DFT results

FeGe4P4 (P1)
functional: r²SCAN
remark: signs depend on the cell's orientation
second-harmonic generation coefficient d14: -22.5 pm/V
second-harmonic generation coefficient d32: -19.7 pm/V
second-harmonic generation coefficient d31: -17.2 pm/V
second-harmonic generation coefficient d13: 0.87 pm/V

K2PbP4O12 (I-4, No. 82)
functional: r²SCAN
remark: signs depend on the cell's orientation
second-harmonic generation coefficient d14: -0.22 pm/V
second-harmonic generation coefficient d31: -0.05 pm/V

CaBiO3 (R3)
functional: r²SCAN
remark: signs depend on the cell's orientation
second-harmonic generation coefficient d22: 13.0 pm/V
second-harmonic generation coefficient d33: -8.79 pm/V
second-harmonic generation coefficient d11: -2.06 pm/V
second-harmonic generation coefficient d31: -1.66 pm/V

CaBi4S7 (Cm, No. 8)
functional: r²SCAN
remark: signs depend on the cell's orientation
second-harmonic generation coefficient d12: -38.3 pm/V
second-harmonic generation coefficient d32: 29.7 pm/V
second-harmonic generation coefficient d13: -29.0 pm/V
second-harmonic generation coefficient d11: -26.1 pm/V
second-harmonic generation coefficient d31: 22.4 pm/V
second-harmonic generation coefficient d33: 9.64 pm/V

ordered Mg0.75Hg0.25O (Pmn2_1, No. 31)
functional: r²SCAN
remark: signs depend on the cell's orientation
second-harmonic generation coefficient d33: -8.29 pm/V
second-harmonic generation coefficient d32: 1.87 pm/V
second-harmonic generation coefficient d31: 1.86 pm/V

AsOF3 (P1)
functional: r²SCAN
remark: signs depend on the cell's orientation
second-harmonic generation coefficient d11: 2.88 pm/V
second-harmonic generation coefficient d16: -0.57 pm/V
second-harmonic generation coefficient d13: -0.48 pm/V
second-harmonic generation coefficient d22: -0.38 pm/V
second-harmonic generation coefficient d31: 0.25 pm/V
second-harmonic generation coefficient d33: 0.19 pm/V

CeHf7O16 (P1, No. 1)
functional: r²SCAN
remark: signs depend on the cell's orientation
second-harmonic generation coefficient d14: 1.17 pm/V
second-harmonic generation coefficient d32: -1.13 pm/V
second-harmonic generation coefficient d22: -1.00 pm/V
second-harmonic generation coefficient d33: 0.89 pm/V

GaHfSbO6 (P4_2nm, No. 102)
functional: r²SCAN
remark: signs depend on the cell's orientation
second-harmonic generation coefficient d33: 0.75 pm/V
second-harmonic generation coefficient d31: 0.02 pm/V